Simulation summary

formula & case & method & remark & result \\
\hline
N$_{2}$H$_{4}$ on the Ru(0001) surface at a trimethylenemethane precoverage of 2.9 nm⁻² & 1.02 nm² cell, tmm: trimethylenemethane & rev-vdW-DF2 & this method missed its lab check on clean surfaces & adsorption energy ΔE$_{ads}$ (exothermic negative) -0.66 eV; E$_{ads}$ − E$_{ads}$(clean surface), positive if weaker 1.08 eV \\
a parallel bilayer of H-WTe2 on PtS2 in AbC AbA stacking & sites lettered from the bottom, anions in capitals, strained to a common lattice & HSE06-D3(BJ) on r2SCAN+rVV10 geometries & not checked against measurements & dipole potential step (upper vacuum relative to lower vacuum) 245.1 mV \\